When karrooite (magnesium dititanate) is calculated with r2SCAN's harmonic phonons, and in part a learned potential's expansion of a structure that it relaxed and DFT didn't, the ΔE_g(ZPR) with r²SCAN phonons is -545 meV, the vibrational correction to the static bandgap at 300 K from r2SCAN lattice dynamics is -592 meV and the rate of band-gap change with temperature around 300 K, using r2SCAN lattice dynamics is -0.397 meV/K.
When BeZnSi2P4 (I-4, no. 82) is calculated with r2SCAN's harmonic phonons, and in part a learned potential's expansion of a structure that it relaxed and DFT didn't, the ΔE_g(ZPR) with r²SCAN phonons is -71 meV, the vibrational correction to the static bandgap at 300 K from r2SCAN lattice dynamics is -117 meV and the rate of band-gap change with temperature around 300 K, using r2SCAN lattice dynamics is -0.254 meV/K.